DFT results

ordered GaP0.8As0.2 (space group R3m), (11-20) surface, 3.9 Å thick by PBE+D3 (remark: doubtful: it includes the strain energy of another functional's geometry) => surface formation energy 0.74 J/m²
CuZnSe2 (space group R3m), (11-20) surface, 7.9 Å thick by GGA-PBE => surface formation energy 0.35 J/m²
Tl2CdSnTe4 (space group I-42m), (100) surface, 4.3 Å thick by GGA-PBE => surface formation energy 0.14 J/m²
2H delafossite CuGaO2, (11-20) surface, 4.5 Å thick by GGA-PBEsol => surface formation energy 1.14 J/m²